First-principles data

crystal, symmetry, functional, bulk modulus [GPa]
AlZnZr₂, P4/mmm, DFT-PBEsol, 111
B₂NP, P4̄m2, DFT-PBEsol, 232